{"compound": "FeCo2Ga3", "space_group": "P4/mmm", "system": "+3% biaxial strain in the (001) plane", "method": "WC", "density of states within about 0.2 eV of the Fermi energy [states/eV per atom]": 0.698, "spin polarization near the Fermi level [%]": -33.51, "maximum atom-resolved spin moment [Bohr magnetons]": 0.283}
{"compound": "TiC", "space_group": "P6_3/mmc", "system": "at 2 GPa", "method": "hybrid DFT (HSE06)", "density of states within about 0.2 eV of the Fermi energy [states/eV per atom]": 0.166, "average Fermi velocity [10⁵ m/s]": 6.219}
{"compound": "BaPt3Si", "space_group": "P4/nmm", "method": "r2SCAN+rVV10", "density of states within about 0.2 eV of the Fermi energy [states/eV per atom]": 0.218}
{"compound": "Hf3In2", "space_group": "R-3m", "system": "at 0.5 GPa", "method": "DFT (r2SCAN)", "density of states within about 0.2 eV of the Fermi energy [states/eV per atom]": 0.880}
{"compound": "Ti4N3", "space_group": "I4/mmm", "system": "at 2.5 GPa", "method": "DFT (PBEsol)", "density of states within about 0.2 eV of the Fermi energy [states/eV per atom]": 0.527}
{"compound": "BaAu2As2", "space_group": "P2_1/m", "method": "DFT (LDA)", "density of states within about 0.2 eV of the Fermi energy [states/eV per atom]": 0.394}
{"compound": "Pt3AgIn2", "space_group": "P4/mmm", "method": "WC", "density of states within about 0.2 eV of the Fermi energy [states/eV per atom]": 0.412}
{"compound": "PtAu4Cu3", "space_group": "Pmmm", "method": "vdW-DF-cx", "density of states within about 0.2 eV of the Fermi energy [states/eV per atom]": 0.318}
{"compound": "Pd5NiGe4", "space_group": "Pm", "system": "+1.5% uniaxial strain along [100]", "method": "hybrid DFT (HSE06)", "density of states within about 0.2 eV of the Fermi energy [states/eV per atom]": 0.154, "E_strained − E_unstrained [meV per atom]": 1.182, "axial stress under uniaxial loading (tensile positive) [GPa]": 1.599}
{"compound": "γ′-NbCo3", "system": "-1.6% uniaxial strain along [001]", "method": "SCAN", "density of states within about 0.2 eV of the Fermi energy [states/eV per atom]": 0.693, "average Fermi velocity [10⁵ m/s]": 3.063}
{"compound": "BaYPt4", "space_group": "F-43m", "method": "LDA (VWN)", "density of states within about 0.2 eV of the Fermi energy [states/eV per atom]": 0.726}
{"compound": "HfNbCSi", "space_group": "R3m", "method": "rev-vdW-DF2", "density of states within about 0.2 eV of the Fermi energy [states/eV per atom]": 0.723, "average Fermi velocity [10⁵ m/s]": 3.301}
{"compound": "Ti3Pb", "space_group": "I4/mmm", "method": "DFT (r2SCAN)", "density of states within about 0.2 eV of the Fermi energy [states/eV per atom]": 1.154, "average Fermi velocity [10⁵ m/s]": 2.424}
{"compound": "Hf2TiW3C2", "space_group": "P3m1", "method": "vdW-DF-cx", "density of states within about 0.2 eV of the Fermi energy [states/eV per atom]": 0.948}
{"compound": "LaIBr", "space_group": "P2_1/m", "method": "r2SCAN+D3(BJ)", "density of states within about 0.2 eV of the Fermi energy [states/eV per atom]": 0.665}
{"compound": "RuCoNi2", "space_group": "Imm2", "system": "+1.5% uniaxial strain along [001], other dimensions held", "method": "DFT (PBEsol)", "density of states within about 0.2 eV of the Fermi energy [states/eV per atom]": 1.462, "average Fermi velocity [10⁵ m/s]": 2.217, "spin polarization near the Fermi level [%]": -14.76, "maximum atom-resolved spin moment [Bohr magnetons]": 1.573, "E_strained − E_unstrained [meV per atom]": 2.559, "axial stress under uniaxial loading (tensile positive) [GPa]": 5.547}
{"compound": "SnAl2C", "space_group": "R-3m", "system": "on the lattice of GaAl2C", "method": "DFT (PBEsol)", "density of states within about 0.2 eV of the Fermi energy [states/eV per atom]": 0.210, "average Fermi velocity [10⁵ m/s]": 11.30}
{"compound": "PdNi2AgIn6", "space_group": "Pm", "method": "DFT (r2SCAN)", "density of states within about 0.2 eV of the Fermi energy [states/eV per atom]": 0.248}
{"compound": "CaAuGa6", "space_group": "P4/mmm", "system": "at 20 GPa", "method": "DFT (PBEsol)", "density of states within about 0.2 eV of the Fermi energy [states/eV per atom]": 0.133}
{"compound": "HgGa6Al", "space_group": "P4/mmm", "system": "at 10 GPa", "method": "WC", "remark": "doubtful", "density of states within about 0.2 eV of the Fermi energy [states/eV per atom]": 0.306}
{"compound": "Co4AgRu5", "space_group": "P4/mmm", "method": "PBEsol+SOC", "density of states within about 0.2 eV of the Fermi energy [states/eV per atom]": 1.308, "maximum atom-resolved spin moment [Bohr magnetons]": 0.762, "largest magnitude of the atomic orbital moment μL [Bohr magnetons]": 0.024}
{"compound": "IrPd2Ge4", "space_group": "P-1", "system": "+2% uniaxial strain along [001], other dimensions held", "method": "DFT (LDA)", "density of states within about 0.2 eV of the Fermi energy [states/eV per atom]": 0.340}
{"compound": "VSnO2", "space_group": "R-3m", "method": "DFT (LDA)", "density of states within about 0.2 eV of the Fermi energy [states/eV per atom]": 0.940, "average Fermi velocity [10⁵ m/s]": 2.123, "spin polarization near the Fermi level [%]": 89.48, "maximum atom-resolved spin moment [Bohr magnetons]": 1.676}
{"compound": "Zr3Ru2Pt", "space_group": "P4/mmm", "method": "DFT (LDA)", "remark": "doubtful", "density of states within about 0.2 eV of the Fermi energy [states/eV per atom]": 0.658}
{"compound": "CaAuAl4Ge2", "space_group": "R-3m", "method": "DFT (PBEsol)", "density of states within about 0.2 eV of the Fermi energy [states/eV per atom]": 0.165}
{"compound": "V2AlB2", "space_group": "Cmmm", "method": "DFT (r2SCAN)", "density of states within about 0.2 eV of the Fermi energy [states/eV per atom]": 0.376, "spin polarization near the Fermi level [%]": 12.21, "maximum atom-resolved spin moment [Bohr magnetons]": 0.908}
{"compound": "CoPdGeSi3", "space_group": "R3m", "system": "on the lattice of CoNiGeSi3", "method": "DFT (r2SCAN)", "density of states within about 0.2 eV of the Fermi energy [states/eV per atom]": 0.150, "Hill shear modulus [GPa]": 50.27, "E_VRH [GPa]": 141.2, "elastic tensor component C11 [GPa]": 322.0, "elastic tensor component C12 [GPa]": 189.2, "elastic tensor component C13 [GPa]": 215.6}
{"compound": "NiCuO6", "space_group": "R-3", "system": "on the lattice of NiCuF6", "method": "DFT (r2SCAN)", "density of states within about 0.2 eV of the Fermi energy [states/eV per atom]": 1.228}
{"compound": "MgSn3S2Se2", "space_group": "R-3m", "method": "DFT (LDA)", "density of states within about 0.2 eV of the Fermi energy [states/eV per atom]": 0.040}
{"compound": "FeNi2", "space_group": "P-3m1", "method": "LDA (VWN)", "density of states within about 0.2 eV of the Fermi energy [states/eV per atom]": 0.999, "average Fermi velocity [10⁵ m/s]": 3.200, "spin polarization near the Fermi level [%]": -40.24, "maximum atom-resolved spin moment [Bohr magnetons]": 2.281}
{"compound": "WMoIr2Co4", "space_group": "Amm2", "method": "hybrid DFT (HSE06)", "density of states within about 0.2 eV of the Fermi energy [states/eV per atom]": 0.347, "spin polarization near the Fermi level [%]": 37.05, "maximum atom-resolved spin moment [Bohr magnetons]": 1.976}
{"compound": "WOs2Ni", "space_group": "P4/mmm", "method": "PBEsol+SOC", "density of states within about 0.2 eV of the Fermi energy [states/eV per atom]": 0.482}